Calculated properties

Pd8Zn2As (space group Immm) by DFT (r2SCAN) -> unscreened plasma energy of free electrons 4.30 eV, least unscreened plasma energy over polarisations 3.99 eV, plasmonic quality −ε1/ε2 at 633 nm 0.39, sunlight absorbed by an opaque piece 37 %, daylight through a 10 nm film 25 %, width of hyperbolic range 0.00 eV
Mo3PtCuN (space group P213) by DFT (r2SCAN) -> unscreened plasma energy of free electrons 1.55 eV, sunlight absorbed by an opaque piece 36 %, daylight through a 10 nm film 11 %, mean interband ε2 from 800 to 2500 nm 54